Calculated properties

| formula | system | theory | remark | defect level (-1/-2) above the valence band edge of monolayer MoS2 [eV] |
|---|---|---|---|---|
| molybdenum vacancy near the interface of amorphous SiO2 on monolayer MoS2 | in monolayer MoS2, 3.1 Å from interface 2, coordinated by 6 S | HISS | one site in one model; the carrier is trapped on other atoms nearby; the same calculation in HSE06 missed its lab check | 1.59 |